Computed values

Crystal; Space group; Case; Method; Remark; Result
BiCu3Se4; I-42m; (102) surface; r²SCAN; -; WF 5.13 eV
tetragonal Hg2GeSiP4; I-4; -; HSE; -; "calculated direct gap E_g^dir 1.43 eV; density 5.98 g/cm³; signed distance to the hull of all other phases (positive above) 0 meV atom⁻¹"
wurtzite indium(III) phosphide; P6_3mc; -; HSE; -; "p-type Fermi surface complexity factor calculated with the HSE06 hybrid functional 0.8; HSE06 hole effective mass along the lightest direction 0.66 m0; HSE06-calculated hole mass m_h along the highest-mass direction 0.99 m0; smallest HSE06-calculated vertical energy distance from the hole band to the next band near the VB edge 0.04 eV; assured N_v*K* for holes (HSE06) 0.8; assured hole density-of-states effective mass (HSE06) 0.65 m0"
hexagonal LaMgAg; P-62m; -; HSE; -; calculated energy band gap 0.00 eV
KPt4Ga4; I422; (100) surface; RPBE; -; "E_ads(C) from RPBE 3.512 eV; ΔE_ads(CH3) at the RPBE level 1.00 eV; RPBE adsorption energy of C relative to that of CH3 2.52 eV"
monoclinic Cu2Al2Se3S; C2; (110) slab; HSE06, as a correction to r²SCAN+rVV10; from the mean of two faces 0.5 eV apart; "HSE06 ionisation potential (IP) 6.02 eV; depth of the HSE06 conduction band edge below the vacuum level at the most stable surface 3.51 eV"
P2-sodium cobalt oxide; P6_3/mmc; -; r²SCAN, without spin-orbit coupling, over all directions; -; electron band mass 1.27 m0
triclinic Gd3Mo6SbO24; P1; -; r²SCAN; -; enthalpy of formation -2.48 eV atom⁻¹